Simulation summary

| formula | symmetry | system | theory | remark | result |
|---|---|---|---|---|---|
| CuLi6B4O10 | P1 | - | r²SCAN | - | unit-cell parameter a 4.797 Å; b 6.387 Å; lattice parameter c 7.146 Å |
| ScYRb2S4 | - | (11-20) thin film, ~8 Å thick, outermost Rb replaced by K | HSE06 | - | ionization potential (IP) 5.21 eV |
| (010)-oriented Al4InP4As surface | Imm2 | 7.9 Å slab | PBEsol | - | surface energy per unit area 0.87 J/m² |
| Ta2Si | I4/mcm | Ti substituting for Ta, 1 in 16 | MS-PBEl | doubtful: it includes the strain energy of another functional's geometry | ΔE_sub -0.36 eV |